Computed values

Task: estimate the PBEsol result for silver incorporated on the magnesium sublattice (AgMg) in hexagonal MgLaSn (P6₃/mmc) (1 out of 12).
Answer: density of states within about 0.4 eV of the Fermi level 0.533 states/eV per atom

Task: estimate the HSE06 result for monoclinic Cd₄Hg₄Se₂TeS₅ (Cm).
Answer: theoretical band gap 0.5 eV

Q: What does rev-vdW-DF2 give for the (110) face of tetragonal Ta₄Nb₄Mo (I4/mmm) (d_slab = 13.8 Å)?
A: The density of states within about 0.2 eV of the Fermi level is 1.241 states/eV per atom.

Task: estimate the r2SCAN result for lead incorporated on the indium sublattice (PbIn) (6-fold site) in trigonal Pd₂In₃ (P-3m1) (5.56% Pb doping) (remark: doubtful: the k-mesh, or the interpolation on it, may be too coarse).
Answer: lattice constant a 4.569 Å and lattice constant c 5.573 Å

Q: What does r2SCAN give for triclinic GaAl₂N₂P (P1)?
A: The lattice constant a is 3.368 Å, the lattice constant b is 5.515 Å and the lattice constant c is 8.978 Å.

Task: estimate the r2SCAN+SOC result for Sc3RuGa2Al3 (P31m).
Answer: density of states within about 0.4 eV of the Fermi level 0.507 states/eV per atom

Task: estimate the LDA result for a two-dimensional structure of monoclinic HfTiS₄ (C2/m) (thickness of 2 layers).
Answer: electron affinity 5.9 eV

Q: What does r2SCAN+D3(BJ)+SOC give for a neutral cerium monovacancy (VCe) in cubic CeO (Fm-3m) (32-atom cell, Ce-rich growth conditions) (remark: doubtful: it includes the strain energy of another functional's geometry)?
A: The formation energy is 2.8 eV.

Task: estimate the r2SCAN result for monoclinic BaSr₂Au₃O₆ (C2/m).
Answer: mean distance from Ba to its 6 nearest neighbours 2.654 Å and mean distance from Sr to its 6 nearest neighbours 2.516 Å

Q: What does vdW-DF3-opt2 give for the (001) face of orthorhombic TaW₅Mo₆ (Immm) (d_slab = 20.1 Å) (remark: doubtful: it includes the strain energy of another functional's geometry)?
A: The surface energy is 3.4 J/m2.

Q: What does r2SCAN+D3(BJ) give for In substituting for Hg in CdHgTe2 (P3121) (1 in 9)?
A: The substitution energy is 0.1 eV.

Q: What does LDA give for the (10-10) face of hexagonal Y₃PdIn₂Al₃ (P-62m) (d_slab = 18.5 Å)?
A: The work function is 3.3 eV.